Simulation summary

## In3GaAl2N6 in P3m1, -1.2% biaxial strain in the (0001) plane
r2SCAN meta-GGA results
energy relative to the unstrained cell: 3.903 meV/atom
mean in-plane stress, positive in tension: -4.050 GPa

## Sr2PdAg in P4/mmm
DFT (PBEsol) results
volume: 26.4 Å³/atom

## tetragonal Ba1 Sr3 Zn2 in P4mm, ε_[001] = +1%, uniaxial
v2-sregTM results
density of states within about 0.2 eV of the Fermi level: 0.880 states/eV per atom

## tetragonal Ag3 Cl4 Cu1 in I-42m, +2.4% isotropic strain within the (100) plane
MACE-MPA-0 (machine-learned potential) results
energy relative to the unstrained cell: 1.316 meV/atom
mean in-plane stress, positive in tension: 0.359 GPa

## tetragonal Au1 Rh1 in P4/mmm
LDA+SOC results
net moment: 0.00 μB/atom

## smithsonite (zinc(II) carbonate)
TASK results
calculated smallest direct gap: 6.229 eV

## rhombohedral S2 Se2 Sn7 Te3 in R-3m
r2SCAN+rVV10 results
calculated band gap: 0.00 eV

## NaLiPd3O4 in Imm2
MS1 results
energy of formation: -1.02 eV/atom